Relaxed structures from a DFT study of an As dangling bond (backed by two Ga and one In) near the interface of Al2O3 on In0.5Ga0.5As(110)

They can include metastable forms and reference structures, such as a clean host or a free molecule. Learned potentials proposed many of the starting structures, and made any amorphous part.

A reaction's end (Al60As54Ga30H6In24O91), relaxed in HSE06:
265
Lattice="11.849 0 0 0 12.4576 0 0.4713 -0.3127 30.4117" pbc="T T T"
H 5.84 10.818 0.028
As 1.752 4.134 0.192
As 1.714 8.236 0.232
As 7.438 8.23 0.255
As 1.737 12.442 0.302
As 7.853 4.08 0.45
Ga 3.189 6.2 0.532
Ga 8.958 6.404 0.705
Ga 9.234 1.93 0.818
Ga 9.004 10.022 0.783
Ga 2.86 2.097 0.908
Ga 2.815 10.302 0.88
As 7.913 12.331 0.972
In 0.365 4.174 2.411
In 6.197 4.154 2.542
In 0.329 8.236 2.454
In 6.133 8.21 2.531
In 0.305 12.37 2.512
As 4.526 6.159 2.63
As 10.521 6.193 2.592
As 4.578 2.079 2.658
As 10.668 2.062 2.744
As 4.494 10.264 2.687
As 10.523 10.295 2.678
In 5.992 12.366 2.827
As 1.8 4.119 4.631
As 1.796 8.219 4.641
As 7.72 8.243 4.63
Ga 3.159 2.041 4.726
Ga 9.12 2.043 4.715
As 7.747 4.105 4.654
Ga 3.207 6.164 4.702
Ga 9.121 6.185 4.669
Ga 3.147 10.295 4.749
Ga 9.103 10.299 4.715
As 1.816 12.391 4.664
As 7.759 12.404 4.742
In 0.198 -0.05 6.723
In 0.199 4.101 6.708
In 6.137 4.098 6.739
In 0.192 8.237 6.706
In 6.138 8.237 6.728
In 6.121 -0.046 6.805
As 4.528 2.03 6.787
As 10.459 2.024 6.783
As 4.54 6.168 6.766
As 10.447 6.167 6.753
As 4.548 10.317 6.768
As 10.463 10.324 6.759
As 1.772 -0.053 8.809
Ga 3.126 2.033 8.848
As 1.758 4.103 8.812
As 7.704 4.094 8.834
Ga 3.132 6.175 8.803
Ga 9.076 6.169 8.832
As 7.718 8.247 8.81
As 1.767 8.252 8.79
Ga 3.139 10.326 8.8
Ga 9.072 10.332 8.81
As 7.707 -0.048 8.87
Ga 9.074 2.026 8.85
As 4.506 6.165 10.843
As 4.526 10.323 10.826
In 0.169 -0.047 10.885
In 6.074 -0.03 10.929
As 4.477 2.029 10.927
As 10.415 2.027 10.929
In 0.172 4.09 10.908
In 6.09 4.089 10.905
As 10.429 6.169 10.911
In 6.095 8.235 10.87
In 12.015 8.258 10.87
As 10.412 10.334 10.868
As 1.78 -0.083 12.948
Ga 3.135 6.175 12.887
As 1.78 8.26 12.919
Ga 3.182 10.326 12.883
Ga 8.938 10.359 12.861
As 7.609 -0.01 13.032
Ga 3.135 2.008 13.03
Ga 9.006 2.032 12.991
As 1.784 4.096 12.974
As 7.63 4.11 13.019
Ga 9.02 6.17 12.967
As 7.642 8.232 12.97
In 11.864 -0.112 14.88
In 11.939 8.322 14.925
As 10.276 10.297 14.871
As 4.592 10.391 14.894
As 10.472 2.048 14.992
In 12.045 4.109 15.049
As 4.396 6.171 14.995
As 10.432 6.174 15.01
In 6.015 8.22 15.044
In 6.018 4.098 15.121
As 4.473 2.014 15.157
In 6.231 0.002 15.312
Ga 2.609 6.47 16.689
Ga 3.012 10.29 16.738
As 1.644 -0.084 16.901
Ga 8.901 10.284 16.921
Ga 2.809 2.047 17.011
As 7.909 3.854 16.978
Ga 8.996 6.051 17.017
As 1.352 8.487 17.131
As 7.55 8.093 17.187
Ga 9.575 1.772 17.3
As 1.494 4.271 17.326
As 7.791 -0.005 17.441
H 3.935 10.355 18.021
H 7.122 3.995 18.266
O 3.571 6.67 18.33
O 10.293 9.997 18.289
O 10.767 2.839 18.445
O 3.383 1.467 18.878
O 9.944 5.562 18.858
O 10.467 0.499 18.989
O 4.952 4.085 19.123
Al 11.311 4.449 19.071
Al 10.944 11.353 19.2
Al 2.079 0.156 19.269
Al 3.769 5.309 19.399
Al 3.831 7.877 19.581
Al 6.993 8.466 19.641
O 5.125 9.063 19.642
Al 9.69 9.116 19.718
O 8.005 9.889 19.705
O 0.76 11.198 19.696
Al 11.153 1.833 19.934
O 8.711 7.676 19.877
Al 3.992 2.701 19.973
O 6.222 11.584 20.097
O 1.084 1.381 20.238
O 2.754 4.104 20.224
Al 8.965 6.045 20.25
O 2.257 8.384 20.338
O 3.161 11.293 20.262
O 5.904 2.316 20.402
Al 6.206 4.035 20.383
O 0.685 5.734 20.404
Al 4.814 10.643 20.414
O 7.314 5.401 20.537
O 4.498 6.525 20.516
Al 1.838 10.124 20.508
O 10.963 3.623 20.718
O 11.228 8.546 20.651
Al 6.288 0.699 20.771
O 10.028 10.762 20.755
Al 8.045 11.216 20.779
Al 0.745 7.419 20.896
O 8.02 0.546 21.095
O 6.662 7.966 21.416
Al 1.617 4.626 21.47
O 10.631 1.201 21.647
O 3.522 2.125 21.635
Al 5.905 6.334 21.605
Al 1.825 1.789 21.774
O 5.401 4.517 21.896
O 9.804 5.941 21.861
Al 11.114 9.945 21.96
O 5.272 0.435 22.13
O 1.111 9.951 22.107
Al 8.987 1.428 22.217
Al 10.224 4.216 22.211
O 4.95 10.242 22.191
O 7.695 10.52 22.421
O 1.125 3.209 22.506
O 8.752 3.173 22.566
Al 6.412 9.269 22.577
O 2.571 5.468 22.685
O 0.529 7.11 22.71
O 1.342 0.499 22.9
Al 11.409 0.418 23.024
Al 4.781 1.987 22.972
Al 10.589 7.152 23.009
O 5.151 6.592 23.166
O 10.35 8.877 23.164
Al 4.256 5.039 23.299
O 10.985 11.236 23.286
Al 4.744 11.67 23.35
O 8.911 0.462 23.696
O 11.124 4.403 23.697
Al 1.875 9.651 23.662
O 2.852 8.2 23.833
O 6.473 2.071 23.853
Al 1.922 6.627 23.91
O 4.22 3.423 23.994
Al 7.936 11.414 23.966
O 3.996 0.778 24.117
Al 7.651 3.384 24.066
O 3.021 10.974 24.054
O 6.088 8.729 24.197
O 11.137 1.561 24.326
Al 0.434 2.977 24.274
O 6.266 11.83 24.295
Al 2.277 0.484 24.424
Al 4.484 7.636 24.399
O 6.967 4.81 24.63
O 10.09 6.707 24.631
Al 10.663 10.027 24.583
O 1.991 2.176 24.933
O 3.533 6.006 24.876
O 0.63 9.645 24.882
O 8.825 10.284 24.956
Al 6.256 0.898 25.245
Al 9.494 1.286 25.248
O 8.832 2.952 25.323
Al 11.207 5.329 25.252
O 0.869 6.391 25.384
Al 3.629 2.728 25.489
O 12.056 3.828 25.83
Al 6.505 8.465 25.905
Al 3.115 10.907 25.902
O 1.922 -0.255 25.992
O 7.858 0.536 26
O 7.497 6.99 26.097
O 4.802 8.016 26.134
O 4.751 10.93 26.11
O 5.032 1.826 26.236
Al 9.245 7.011 26.174
Al 6.832 5.29 26.282
O 10.726 10.255 26.361
Al 3.75 5.563 26.598
O 2.958 3.93 26.678
O 10.19 5.635 26.765
O 2.392 9.59 26.807
Al 0.573 9.868 26.768
Al 8.94 10.071 26.784
O 10.158 1.495 26.856
O 7.108 9.764 26.923
O 5.33 5.297 27.034
Al 9.001 3.048 27.134
Al 1.15 6.778 27.138
Al 1.292 3.633 27.206
O 9.406 8.343 27.311
O 2.866 6.894 27.428
O 7.731 4.307 27.484
Al 3.688 8.509 27.467
O 12.089 8.212 27.604
Al 5.63 10.627 27.553
Al 1.684 0.305 27.74
O 0.916 1.973 27.843
O 6.087 -0.14 27.863
Al 7.847 0.28 27.873
Al 4.888 1.219 27.941
O 0.732 5.222 27.942
O 0.46 11.423 27.958
O 9.077 11.437 27.957
O 3.331 0.557 28.083
O 8.04 1.991 28.207
Al 11.058 1.86 28.282
O 10.379 3.508 28.363
Al 10.851 5.191 28.35
O 4.681 9.487 28.466
Al 10.613 8.221 28.644
Al 6.966 3.278 28.827
Al 10.702 11.46 28.784
O 5.485 2.424 29.027
O 10.511 6.568 29.373
O 10.68 0.684 29.522
O 10.574 9.792 29.511
O 7.475 -0.018 29.826
H 4.745 5.897 29.801
H 6.723 0.548 30.04
H 5.968 9.943 30.086
